CsNpSbO6 [Imma] by hybrid DFT (HSE06) → theoretical energy band gap 2.93 eV
MgV2O4 [P1] by hybrid DFT (HSE06) → theoretical energy band gap 2.32 eV
BaLaPt2Zn2 [P-3m1] by DFT (r2SCAN) → theoretical energy band gap 0.00 eV
HgV4Te8 [F-43m] by hybrid DFT (HSE06) → theoretical energy band gap 0.17 eV